Simulation summary

overall reaction Mo(C6H6)2 (g) + 2SiCl4 (g) + 4H2 (g) → MoSi2 (s) + 2C6H6 (g) + 8HCl (g) by rev-vdW-DF2 (remark: this method missed its lab check, putting depositions too far uphill) -> ΔG_rxn (300 °C, each gas at 1 bar) 0.24 eV, ΔG_rxn (400 °C, each gas at 1 bar) -0.24 eV